Atomic site-swapping disorder in cobalt disilicide (#225) (long-range order parameter S = 0.89 (S = 1 fully ordered, S = 0 fully random), ferromagnetic starting moments) was studied in DFT (PBEsol), where its rms displacement u_rms of atoms from their lattice sites equals 0.07 Å and its greatest principal strain in any simulation cell with respect to the perfect crystal of equal volume, uncertain by ≤2 points equals 0.2 %. Within rev-vdW-DF2, Hf(CH3NCH2)* dissociation to Hf* + CH3NCH2* on the Si-terminated (210) surface of HfSi, axes ordered b < c < a (remark: this method puts whole depositions too far uphill) is found to have a ΔE of reaction with adsorbates at infinite separation of 1.04 eV. Within hybrid DFT (HSE06), a vacancy of O next to a vacancy of O in theta-Al2O3 (C2/m) (charge -1, spin 1/2, on the O site with 3 Al at a mean 1.83 Å and the O site with 3 Al at a mean 1.79 Å, about C1 symmetry, nucleus: O with 4 Al at 1.79 to 2.07 Å, 2.07 Å from the atom with the most spin) is found to have an isotropic hyperfine parameter a for ¹⁷O of -36.6 MHz, a ¹⁷O dipolar hyperfine coupling T (A∥ = a_iso + 2T) of -4.56 MHz, a C_Q(¹⁷O) of -1.70 MHz, an asymmetry parameter of the electric-field-gradient (EFG) tensor of 0.22, a N↑ − N↓ in the atom's Voronoi cell of 0.034 electrons and an integrated s spin density inside the atomic PAW sphere of 0.004 electrons. Ru_3/(2×1)-O/Mo(110) (θ_O = 0.5 ML, O at 3-fold hollow sites) (putative global minimum, including any reaction with the surface) was studied in r2SCAN+rVV10 (remark: this method missed its lab check; may include a change of the surface itself; it reacts with the surface, and a lower structure may well be missing), where its energy released per atom when isolated adatoms aggregate into the cluster (positive if exothermic) equals 0.33 eV. solid Os(C8H10O)(acac)2 (C8H10O has SMILES C1=CC2CC=CC(C1)O2) (molecular crystal, space group P-1, 2 formula units per primitive cell, hypothetical packing copied from the Ru analogue) was studied in rev-vdW-DF2, where its mean r(Os–O) equals 2.092 Å, its mean r(Os–C) equals 2.166 Å, its shortest non-bonded C...H distance between molecules equals 2.69 Å, its closest intermolecular H···H contact equals 2.17 Å and its shortest non-bonded O...H distance between molecules equals 2.50 Å. the gas-phase reaction ZnCl(OAc) → ZnCl + OAc was studied in CCSD(T)//PBE0-D3(BJ) (remark: not checked against measurements; the program warned about an electronic state), where its BDE at 298 K equals 449.7 kJ mol⁻¹. Within HISS, In on Hf's site next to Lu on Hf's site in monoclinic HfO2 (P21/c) (net spin 0 μB at charge 0 and 1 μB at charge -1) (remark: one charge is never the lowest (negative U); the carrier changes its orbital on the way; one vibration describes it poorly; the host also self-traps holes; such barriers missed their lab check, and real ones can be far lower) is found to have a classical hole-capture energy barrier from the crossing of the configuration-coordinate curves, initial charge -1 of 0.50 eV. An In atom (bonded to 5 O; 3.10 Å from the defect) at interstitial H (charge -1; as H on metal; nearest metals In at 1.7 Å, Zn at 2.2 Å, Ga at 3.0 Å, In at 3.1 Å and In at 3.5 Å) in amorphous oxide with a metal composition of In:Ga:Zn = 10:1:1 was studied in HSE06 on r2SCAN geometries (remark: such values missed their lab check, which had only other elements; a learned potential made the glass; usually not the lowest form at this charge; includes a lasting rearrangement of the glass), where its quadrupole coupling constant C_Q of ¹¹⁵In equals 219 MHz. The band of the Si-H stretch of SiH3 bonded to Si (the lower in wavenumber of 2 such; 2 modes per cell) at the reacting site after the step SiH3CH3(g) → SiH3* + CH3* (at two bonded surface atoms (bare Si and bare Si)) on otherwise hydrogen-terminated Si(110) surface (cell area 1.3 nm²) was studied in rev-vdW-DF2 (remark: the product may have lower forms), where its harmonic vibrational frequency (intensity-weighted average) equals 2130 cm⁻¹. Randomly placed F atoms on N sites in HfN (Fm-3m) (2.9 per 100 lattice sites, or 6% of the N sites) was studied in DFT (PBEsol), where its theoretical density equals 14.0 g cm⁻³ and its volume change relative to the perfect crystal with the same number of lattice sites (uncertainty at least 0.5 percentage points) equals 1.2 %. the oxidation of the Si–C bond in low-k OSG (modeled as a Si(OSiH3)(OH)2-CH3 cluster) by H2O2 in water (3 additional explicit water molecules, 1 M etchant, stepwise oxidation) was studied in PBE0-D3(BJ)/SMD//B3LYP-D4 (remark: this method missed its lab check; the change with temperature is unreliable), where its per-bond log10 TST rate (rate in s⁻¹) for 1 M etchant at T = 80 °C equals -11.7. An O atom (neighbours Ga at 1.91 Å (which has 3 O), Zn at 2.00 Å (4 O), Zn at 2.00 Å (4 O), Zn at 2.17 Å (4 O); 2.48 Å from the defect) at an O vacancy (charge 0; the missing O was bonded to 1 Ga and 3 Zn; nearest metals Ga at 1.4 Å, Zn at 1.7 Å, Zn at 2.0 Å, Zn at 2.3 Å and Zn at 3.4 Å) in amorphous Ga-Zn oxide (Ga:Zn = 1:5) was studied in r2SCAN ΔSCF (remark: not checked against measurements; a learned potential made the glass), where its core-electron binding energy shift ΔCEBE of O 1s from the O mean in the defect-free film equals 0.22 eV. Within hybrid DFT (HSE06), the complex formed by a La-on-Hf substitution and a W-on-Hf substitution in ordered Hf0.5Zr0.5O2 (#7) (ordered phase of the alloy, minimum-energy defect configuration at each q) (remark: not checked against measurements) is found to have a relaxation volume at charge -1, Fermi level at the top of the valence band of 11.9 Å^3 and a relaxation volume ΔV_rel of the -1 charge state, Fermi energy at the conduction band edge of 10.2 Å^3. Within DFT (r2SCAN), a Ga atom (neighbours O at 1.82, 1.85 and 1.86 Å; H at 1.63 Å; nearest metal Ga at 3.10 Å; 1.63 Å from the defect) at an O vacancy holding two H (charge 0; as two H on metals; the missing O was bonded to 2 In and 2 Ga; nearest metals Ga at 2.0 Å, Ga at 2.0 Å, In at 2.6 Å, In at 2.6 Å and Ga at 3.5 Å) in amorphous oxide of In and Ga in the atomic ratio 2:1 (remark: not checked against measurements; a learned potential made the glass; with the core hole its sign may differ) is found to have an initial-state contribution to the Ga 1s binding energy shift from the average over Ga atoms in the defect-free film of 0.51 eV and an initial-state Ga 1s core-level binding energy shift relative to the same atom in the defect-free structure of 0.23 eV. An F atom (in F2N; bonded to N; accepting an H bond from O; one of 2 alike) of reacted NF3 (split into F2N (on Ge) and F (on Si)) on Si0.5Ge0.5(100), with OH on each dimer's Si and H on its Ge, on alternate sides of the row (coverage 0.82 per nm²) was studied in PBEsol ΔSCF on r2SCAN+rVV10 geometries (remark: not checked against measurements; one random arrangement of the alloy; other products may be lower; less sure, as electrons probably drifted into a level that the hole pulls down), where its F 1s XPS chemical shift referenced to the F atom bonded to N in the free NF3 molecule equals -4.43 eV. Within TASK on r2SCAN geometries, c-SrTiO3:Y (Pm-3m) with Y_Sr on 6.25% of Sr sites, 1.0×10²¹ cm⁻³ (non-SOC calculation, ordered array of neutral impurities, host at its undoped r2SCAN lattice constants) (remark: not checked against measurements; forms that distort the whole host were lower) is found to have an ε_F − ε_c for the undoped host with a jellium background at matched electron concentration of 0.140 eV.